Calculated properties

crystal, space group, theory, result
monoclinic hafnium tantalum nitride (Hf5TaN6), #12, DFT-r2SCAN, electronic density of states at the Fermi level N(E_F) 0.31 per eV per atom
monoclinic KLaP2Se6, #14, r²SCAN+rVV10, electron m* at 9° relative to the a axis 1.2 m0; conduction-band effective mass along b 3.2 m0; electron effective mass in a direction tilted 9 degrees from the perpendicular to the ab plane 4.4 m0
K4Mn3Cl10, I4/mmm, r²SCAN+U+rVV10, hole effective mass in the ab plane 7.3 m0; effective mass of holes in the c direction 3.9 m0
tetragonal Br2Cl5Cu2Tl3, #139, r²SCAN+rVV10, volume 24.7 Å^3/atom